Computed values

formula & case & method & remark & infrared intensity per cell for polarization perpendicular to the surface [km/mol] \\
\hline
amorphous SiO$_{2}$ surface with 4.1 OH groups per nm² & band of the rock of CH3 bonded to Si (mixed with the antisymmetric Si-C stretch of CH3 bonded to Si; the 2nd highest in wavenumber of 3 such; 2 modes per cell) at the reacting site after the step O-H* + SiMe3(OEt) → O-SiMe3* + EtOH, lateral cell size 1.5 nm² & r²SCAN+rVV10 & not checked against measurements; one small patch, and a learned potential made the glass; the product may have lower forms & 10 \\
otherwise H-terminated Si(111) & band of the antisymmetric Si-H stretch of SiH3 bonded to Si (2 modes per cell) at the reacting site after the step SiH4(g) → SiH3* + H* (at two neighbouring top atoms (bare Si and bare Si)), lateral cell size 1.2 nm² & r²SCAN+rVV10 & not checked against measurements; this method's intensities are noisy on Si and Ge, and weak ones by twofold or more; the product may have lower forms & 0.2 \\